HSE06 predicts that β-Ag2MoO4 has an electronic permittivity of 4.31, a refractive index of 2.08, a birefringence of 0.000, a reflectance below the gap of 0.122 and an electronic polarisability of 12.6 Å³ per formula unit. r²SCAN gives CaBiSbO6 (#163) an isochoric specific heat at 298 K of 0.367 J/(g K). HSE06 predicts that Ag2PdSnF8 (P-1) has an electronic permittivity of 2.58, a refractive index of 1.61, a birefringence of 0.177, a reflectance below the gap of 0.054 and an electronic polarisability of 15.0 Å³ per formula unit. r2SCAN+rVV10 predicts that γ-GaSe (R3m) has a rms displacement at 298 K (Ga, c) of 0.118 Å, a rms displacement at 298 K (Ga, perpendicular to c) of 0.102 Å, a rms displacement at 298 K (Se, c) of 0.118 Å and a rms displacement at 298 K (Se, perpendicular to c) of 0.096 Å. r2SCAN+U predicts that inverse spinel NiGa2O4 (#74) (remark: has imaginary modes) has a most imaginary phonon frequency of -106 cm-1 and a highest phonon frequency of 709 cm-1. r²SCAN predicts that Ti4GeN3 (#194) has a plasma energy of 4.3 eV, a root mean square Fermi speed of 0.43 ×10⁶ m/s, a states of both spins at Fermi level of 0.43 per eV per atom, an electron phonon coupling lambda of 0.55, a transport electron phonon coupling of 0.59 and a phonon energy below which half of the transport coupling lies of 30 meV. r²SCAN predicts that cryolite-type Na3GaF6 has a theoretical least direct gap of 7.21 eV. r²SCAN gives hafnium telluride (HfTe4) (#124) a resistivity rise at 300 K of 0.34 % per K, a resistivity at 77 K of 17 μΩ cm, a resistivity of 8nm wire along best of three axes at 300 K of 170 μΩ cm, a current weighted mean free path at 300 K of 12 nm, a Drude lifetime at 300 K of 21 fs and an electronic thermal conductivity by Wiedemann Franz at 300 K of 9.3 W/(m K).